Simulation summary

We ran r²SCAN on the 193Ir nuclear gamma resonance (NGR) spectrum of monoclinic V6CoIr5 (C2/m) and found that its mean isomer shift against Ir metal is 1.42 mm/s.

When TaNb2Ru (F-43m) is calculated with r²SCAN, the states at the Fermi level per eV per atom of its element (Ta 5d) is 0.33, the states at the Fermi level per eV per atom of its element (Nb 4d) is 0.58 and the states at the Fermi level per eV per atom of its element (Ru 4d) is 0.56.

When rhombohedral CrVMo2O6 (R3) is calculated with r2SCAN+U, the mean electron effective mass is 22.00 electron masses.

When orthorhombic K2Pa2Se5 (Cmce) is calculated with r2SCAN+rVV10, the net magnetic moment is 0.22 μB per atom.

We ran r²SCAN on orthorhombic Sc7Cu2Te2 (Imm2) and found that its states at the Fermi level per eV per atom of its element (Sc 3d) is 0.99, its states at the Fermi level per eV per atom of its element (Cu 3d) is 0.11, its states at the Fermi level per eV per atom of its element (Te 5s) is 0.008 and its states at the Fermi level per eV per atom of its element (Te 5p) is 0.038.

When Zr12PdZn3 (P4/mmm) is calculated with r²SCAN, the permittivity at 633 nm (ε1) is -10 and the permittivity at 633 nm (ε2) is 24.

When orthorhombic LaAuO2 (Immm) is calculated with r²SCAN, the electrons per atom (filled shells, O 2p) is 4.8 and the band centre from the valence band top (filled shells, O 2p) is -3.21 eV.

When orthorhombic Cu2SiTe3 (Fdd2) is calculated with r2SCAN+rVV10, the nearest neighbours (Si–Te) is 2.51 Å and the nearest neighbours (Cu–Te) is 2.53 Å.

We ran HSE on Na3Li2Br3Cl2 (I4/mmm) and found that its computed band gap is 5.53 eV.

When tetragonal YPd14Sb (P4/mmm) is calculated with r²SCAN, the field gradient Vzz (Y) is -1.74 ×10²¹ V/m², the field gradient's asymmetry (Y) is 0.00, the field gradient Vzz (Sb) is -2.91 ×10²¹ V/m², the field gradient's asymmetry (Sb) is 0.00, the quadrupole coupling size (Sb) is 38.1 MHz and the highest NQR line (Sb) is 11.4 MHz.

When orthorhombic NaBi(CO3)2 (Pmc2_1) is calculated with r2SCAN shifted to the HSE06 gap+SOC, the onset of direct absorption at 1 per μm is 4.74 eV, the computed onset above band gap is 0.20 eV, the onset of direct absorption at 10 per μm is 4.95 eV, the direct absorption at 589 nm is 0.00 per μm and the efficiency of an ideal solar cell 0.5 μm thick by direct absorption is 0.0 %.

We ran r2SCAN+U shifted to the HSE06 gap on orthorhombic LiNiGeO4 (Imma) and found that its refractive index at long wavelengths is 2.18, its electronic permittivity is 4.73, its refractive index at 589 nm is 2.47, its birefringence at long wavelengths is 0.198, its birefringence at 589 nm is 0.122 and its onset of direct absorption at 1 per μm is 2.43 eV.

When monoclinic Ba12Pd5Pt (C2/m) is calculated with r2SCAN+rVV10, the states at the Fermi level is 0.45 per eV per atom.

When rhombohedral Ba2CoIr (R3m) is calculated with r2SCAN+rVV10, the states at the Fermi level per eV per atom of its element (Ba 5d) is 0.37, the states at the Fermi level per eV per atom of its element (Co 3d) is 0.48 and the states at the Fermi level per eV per atom of its element (Ir 5d) is 0.38.

When tetragonal Co2IrAl3 (P4/mmm) is calculated with r²SCAN, the shear modulus is 135 GPa, the Young's modulus is 331 GPa, the Poisson ratio is 0.23, the density is 8.94 g/cm³, the hydrostatic bulk modulus is 205 GPa and the universal anisotropy index is 0.10.

We ran r²SCAN on Sr3Ta2O7 (I4/mmm) and found that its shear modulus is 77.2 GPa, its Young's modulus is 200 GPa, its Poisson ratio is 0.30, its density is 7.31 g/cm³, its hydrostatic bulk modulus is 164 GPa and its universal anisotropy index is 0.77.